Simulation summary

Calculations on perovskite BaZrO3 with 1 Bi for Ba and 1 Na for Ba in 8 formula units (lowest arrangement found, stress-free, space group Pm) with r2SCAN+rVV10 (remark: not checked against measurements) yield a mean bond length of Zr of 2.097 Å, a shortest bond of Zr of 2.009 Å, an effective coordination number of Zr of 5.9, a largest displacement of Zr from its ideal site of 0.15 Å and a largest displacement of O from its ideal site of 0.35 Å.
Calculations on Mg/Ta-substituted SrZrO3 in the perovskite structure (1 Zr-site Mg and 2 Zr-site Ta per 8 f.u.) (most stable configuration found, cell and ions fully relaxed, P-1 symmetry) with r2SCAN+rVV10 (remark: not checked against measurements) yield a mean bond length of Zr of 2.090 Å, a shortest bond of Zr of 2.058 Å, an effective coordination number of Zr of 6, a largest displacement of Zr from its ideal site of 0.00 Å and a largest displacement of O from its ideal site of 0.52 Å.